compound	space group	method	C44 [GPa]	VRH Poisson's ratio	longitudinal wave speed c_L in a polycrystal [km s⁻¹]	transverse sound velocity v_t of the polycrystalline aggregate [km s⁻¹]	Θ_D (elastic) [K]
Cd3Hg3Se5Te	No. 156	PBEsol	12.54	0.368	3.161	1.445	157.1
YScAsTe	No. 160	PET-OMat-S (machine-learned potential)	51.96	0.240	4.757	2.781	313.7